We ran a learned potential on a-Ge18As13Se69 and found that its mass density ρm is 4.005 g/cm3, its number density of atoms is 31.20 atoms/nm³ and its mean number of nearest neighbours per atom is 2.495.

We ran r2SCAN+rVV10 on amorphous 66.3ZrO2–14.3La2O3–19.4TiO2 (mol%) (remark: a learned potential made the glass) and found that its material density is 5.456 g/cm3, its Young's modulus of elasticity is 115 GPa, its mean cationic coordination number ⟨CN⟩ is 6.47, its mean nearest-neighbour bond distance is 2.206 angstrom and its formation energy relative to the pure elements is -3.66 eV per atom.

We ran r2SCAN+rVV10 on a-As29Ga18S53 (remark: a learned potential made the glass) and found that its material density is 3.455 g/cm3, its Young's modulus of elasticity is 27.2 GPa, its mean number of nearest neighbours is 2.80, its mean nearest-neighbour bond distance is 2.314 angstrom and its formation energy relative to the pure elements is -0.304 eV per atom.

We ran r2SCAN with HSE06's shift on amorphous 37.4ZrO2–17Al2O3–29.2HfO2–16.4SiO2 (mol%) (remark: a learned potential made the glass) and found that its calculated optical band gap (Tauc) is 5.39 eV and its n(633 nm) is 1.923.

We ran a learned potential on amorphous 40.7Al2O3–37.4SiO2–12.2La2O3–9.8Y2O3 (mol%) and found that its mass density ρm is 3.681 g/cm3, its number density of atoms is 74.98 atoms/nm³ and its mean cationic coordination number is 4.928.

We ran r2SCAN with HSE06's shift on amorphous 66ZnO–34SnO2 (mol%) (remark: a learned potential made the glass) and found that its n(633 nm) is 2.096.

We ran DFT-r2SCAN on a-Hf0.63Y0.23Al0.14O0.889N0.618 (remark: a learned potential made the glass) and found that its static dielectric constant ε0 is 21.9.

We ran DFT-r2SCAN on amorphous 53HfO2–27SiO2–20MgO (mol%) (remark: a learned potential made the glass) and found that its static dielectric constant ε0 is 13.5.

We ran DFT-r2SCAN on amorphous Fe74P18C8 (remark: a learned potential made the glass) and found that its material density is 7.017 g/cm3, its mean number of nearest neighbours is 11.8, its mean nearest-neighbour bond distance is 2.521 angstrom and its formation energy relative to the pure elements is -0.0120 eV per atom.

We ran r2SCAN+rVV10 on amorphous 94.7TiO2–5.3Nb2O5 (mol%) (remark: a learned potential made the glass) and found that its material density is 3.984 g/cm3, its Young's modulus of elasticity is 113 GPa, its mean cationic coordination number ⟨CN⟩ is 5.56, its mean nearest-neighbour bond distance is 1.936 angstrom and its formation energy relative to the pure elements is -3.24 eV per atom.

We ran DFT-r2SCAN on a-Si0.6Al0.23Ca0.17O0.543N0.781 (remark: a learned potential made the glass) and found that its static dielectric constant ε0 is 9.10.

When amorphous 54HfO2–21.9Ta2O5–18.2Nb2O5–5.8Y2O3 (mol%) is calculated with DFT-r2SCAN (remark: a learned potential made the glass), the static dielectric constant ε0 is 19.4.

When amorphous Ta52Si27Al11Zr10 oxide is calculated with r2SCAN with HSE06's shift (remark: a learned potential made the glass), the calculated optical band gap (Tauc) is 4.91 eV and the n(633 nm) is 1.890.

We ran DFT-r2SCAN on amorphous 30.6In2O3–43.1ZnO–18.1SnO2–8.3Ga2O3 (mol%) (remark: a learned potential made the glass) and found that its static dielectric constant ε0 is 14.5.

When a-Al0.68Si0.2La0.12O1.328N0.181 is calculated with DFT-r2SCAN (remark: a learned potential made the glass), the static dielectric constant ε0 is 10.2.

We ran r2SCAN+rVV10 on amorphous 37.9In2O3–38.6SnO2–23.4ZnO (mol%) (remark: a learned potential made the glass) and found that its material density is 6.670 g/cm3, its Young's modulus of elasticity is 112 GPa, its mean cationic coordination number ⟨CN⟩ is 5.54, its mean nearest-neighbour bond distance is 2.113 angstrom and its formation energy relative to the pure elements is -1.76 eV per atom.